Computed values

formula & space group & case & functional & remark & result \\
\hline
ZrTeSe & P$\bar{3}$m1 & - & r2SCAN+D3(BJ) & - & elastic constant C33 37.05 GPa; elastic constant C44 12.13 GPa; Poisson's ratio (Hill average) 0.218 \\
Ta$_{3}$Nb$_{2}$CrC$_{6}$ & P3m1 & -1.5% [1$\bar{1}$00] uniaxial strain & PET-OMat-S (machine-learned potential) & - & volume 10.8 Å³ per atom \\
Nb3Mo13 & Amm2 & at 10 GPa & HISS & - & volume 15.2 Å³ per atom \\
RhPb$_{2}$ & Fm$\bar{3}$m & - & PET-OMat-S (machine-learned potential) & - & bulk modulus 74 GPa \\
MgHg$_{2}$Hf$_{3}$Ti$_{3}$Ag$_{3}$ & Cmm2 & -0.5% [010] uniaxial strain & r²SCAN & - & lattice constant a 4.357 Å; lattice constant b 13.02 Å; lattice constant c 8.086 Å; density 10.34 g/cm³; mean distance to the nearest neighbour 2.886 Å; shortest distance from Mg to its first shell of neighbours 2.822 Å \\
RbRuO$_{3}$ & R$\bar{3}$m & - & PBEsol+DMFT & - & largest lasting moment of a d shell in the paramagnet 0.272 μB; largest instantaneous moment of a d shell 1.618 μB; mass enhancement of the quasiparticles 1.260 \\
Co$_{5}$Ir & P4/mmm & (001) plane strained biaxially by -1.5%, remaining dimensions unchanged & OFR2 & - & net magnetic moment 1.32 μB per atom \\
Cr4Fe & I4/m & - & BLYP & - & density of states within about 0.2 eV of the Fermi level 1.101 states/eV per atom; spin polarisation near the Fermi level 26.14 %; largest spin moment on one atom 1.502 μB \\
Pt2Al & Pnma & -1.2% biaxial strain in the (010) plane & optPBE-vdW & - & density of states within about 0.4 eV of the Fermi level 0.365 states/eV per atom \\
InAl$_{3}$STe$_{5}$ & Cm & at a pressure of 4.5 GPa & LDA & doubtful & hole mass (harmonic mean over directions) 0.515 m_e \\
C$_{13}$H$_{16}$Ru & P2$_{1}$2$_{1}$2$_{1}$ & at a pressure of 4 GPa & r2SCAN+D3(BJ) & doubtful: the cell isn't fully relaxed & mean electron effective mass 3.47 electron masses \\
RbLaSe$_{2}$ & R$\bar{3}$m & - & rMGGAC & - & mean electron effective mass 0.64 electron masses \\